We ran optB88-vdW on ordered Sn0.25Ge0.75S0.25Te0.75 (space group Pm, #6) and found that its enthalpy of formation is -0.2 eV atom⁻¹.

We ran LDA on K5AuAs2 (space group R-3m, #166) (remark: doubtful: it includes the strain energy of another functional's geometry) and found that its enthalpy of formation is -0.5 eV atom⁻¹.

We ran WC on Mg2PdGa3 (space group Pmm2, #25) (remark: doubtful: it includes the strain energy of another functional's geometry) and found that its enthalpy of formation is -0.4 eV atom⁻¹.

When Li2SrI4 (space group C2/m, #12) is calculated with HSE06, the enthalpy of formation is -1.6 eV atom⁻¹.

When KCaScF6 (space group P-6, #174) is calculated with PBEsol, the enthalpy of formation is -3.7 eV atom⁻¹.

We ran r2SCAN+rVV10 on BaCaCuAl (space group R3m, #160) and found that its enthalpy of formation is -0.1 eV atom⁻¹.

When LiBiH6 (space group P312, #149) is calculated with HSE06, the enthalpy of formation is 0.5 eV atom⁻¹.

We ran PET-OMat-S (machine-learned potential) on mitrofanovite Pt3Te4 (remark: doubtful: it includes the strain energy of another functional's geometry) and found that its enthalpy of formation is -0.2 eV atom⁻¹.

When ordered K1.5Na0.5Te (space group P-4m2, #115) is calculated with PBEsol, the enthalpy of formation is -0.9 eV atom⁻¹.

When NaRb2TlCl6 (space group R-3, #148) is calculated with LDA (remark: doubtful: it includes the strain energy of another functional's geometry), the enthalpy of formation is -1.6 eV atom⁻¹.

We ran LAK on TiZrCrRu (space group P4mm) (remark: doubtful: it includes the strain energy of another functional's geometry) and found that its enthalpy of formation is -0.3 eV atom⁻¹.

We ran LDA on MgIrP (space group P-6m2, #187) and found that its enthalpy of formation is -0.5 eV atom⁻¹.

When Sr2NiO2F2 (space group I4/mmm, #139) is calculated with BLYP (remark: doubtful: it includes the strain energy of another functional's geometry), the enthalpy of formation is -2.8 eV atom⁻¹.

When IrCu2Al (space group F-43m) is calculated with SevenNet-0 (machine-learned potential), the enthalpy of formation is -0.3 eV atom⁻¹.

When SrFeCoSi2 (space group I-4m2, #119) is calculated with PBEsol, the enthalpy of formation is -0.5 eV atom⁻¹.

When Pb2HgSSe2 (space group P3m1, #156) is calculated with HSE06, the enthalpy of formation is -0.4 eV atom⁻¹.

When Ti3Ta3C2N4 (space group P3m1, #156) is calculated with r2SCAN, the enthalpy of formation is -1.3 eV atom⁻¹.

When ordered Zr0.75Ti0.25TaSi (space group I4mm, #107) is calculated with r2SCAN-L, the enthalpy of formation is -0.6 eV atom⁻¹.

When ordered AgZnAl0.5Ga0.5Se3 (space group P1, #1) is calculated with r2SCAN, the enthalpy of formation is -0.7 eV atom⁻¹.

When Ta6Mn4CoPd (space group I4/mmm, #139) is calculated with r2SCAN, the enthalpy of formation is -0.1 eV atom⁻¹.

When MgNiAgIn (space group F-43m, #216) is calculated with r2SCAN, the enthalpy of formation is -0.1 eV atom⁻¹.

When Ti2RhZn (space group Fm-3m, #225) is calculated with PET-OMAD-S (machine-learned potential), the enthalpy of formation is -0.4 eV atom⁻¹.

When SrPd2P4 (space group I4/mmm, #139) is calculated with HSE06 (remark: doubtful: it includes the strain energy of another functional's geometry), the enthalpy of formation is -0.7 eV atom⁻¹.

We ran HSE06 on HfZr5N2 (space group C2) and found that its enthalpy of formation is -1.0 eV atom⁻¹.

When Re3MoSe2Te6 (space group P3m1, #156) is calculated with rVV10, the enthalpy of formation is 0.1 eV atom⁻¹.

We ran HSE06 on KAuF4 (space group I4/mcm, #140) and found that its enthalpy of formation is -1.8 eV atom⁻¹.

When TiNbCr4 (space group F-43m, #216) is calculated with RPA@r2SCAN, the enthalpy of formation is -0.1 eV atom⁻¹.

When ordered Cd0.2Hg0.8Se0.2Te0.8 (space group R3m, #160) is calculated with optB88-vdW, the enthalpy of formation is -0.2 eV atom⁻¹.

We ran SCAN on InGaNAs (space group R3m, #160) (remark: doubtful: it includes the strain energy of another functional's geometry) and found that its enthalpy of formation is 0.0 eV atom⁻¹.

When MgSc2Pd3 (space group P4/mmm, #123) is calculated with AM05 (remark: doubtful: it includes the strain energy of another functional's geometry), the enthalpy of formation is -0.8 eV atom⁻¹.

We ran LAK on ordered In0.5Al0.5As0.75Sb0.25 (space group R3m, #160) (remark: doubtful: it includes the strain energy of another functional's geometry) and found that its enthalpy of formation is -0.4 eV atom⁻¹.

When In2Al5P3Bi4 (space group R3m) is calculated with HSE06, the enthalpy of formation is -0.2 eV atom⁻¹.